{"compound": "amorphous indium zinc oxide with an atomic In:Zn ratio of 5:1", "system": "In atom (bonded to 6 O at 2.09 to 2.52 Å), defect-free, quenched sample 1", "method": "LAK on r2SCAN geometries", "remark": "such values missed their lab check, which had only other elements; a learned potential made the glass", "quadrupole coupling constant C_Q of ¹¹⁵In [MHz]": 316}
{"compound": "amorphous InGaZnO_x (In/Ga/Zn molar ratio 2/1/1)", "system": "In atom (bonded to 5 O; 3.97 Å from the defect) at an O vacancy (charge 0; the missing O was bonded to 1 In, 1 Ga and 1 Zn; nearest metals Ga at 1.5 Å, In at 1.7 Å, Zn at 2.0 Å, Ga at 3.1 Å and Zn at 3.5 Å)", "method": "r2SCAN", "remark": "such values missed their lab check, which had only other elements; a learned potential made the glass", "quadrupole coupling constant C_Q of ¹¹⁵In [MHz]": 181, "quadrupole asymmetry parameter η": 0.44}
{"compound": "amorphous In-Ga-Zn oxide (In:Ga:Zn = 4:1:1)", "system": "In atom (bonded to 6 O at 2.06 to 2.42 Å), defect-free, quenched sample 4", "method": "LAK on r2SCAN geometries", "remark": "such values missed their lab check, which had only other elements; a learned potential made the glass", "quadrupole coupling constant C_Q of ¹¹⁵In [MHz]": -328}
{"compound": "amorphous In-Zn oxide (In:Zn = 1:1)", "system": "In atom (bonded to 5 O at 2.06 to 2.21 Å) (the lower in coupling of 2 such), defect-free, quenched sample 2", "method": "HSE06 on r2SCAN geometries", "remark": "such values missed their lab check, which had only other elements; a learned potential made the glass", "quadrupole coupling constant C_Q of ¹¹⁵In [MHz]": -238}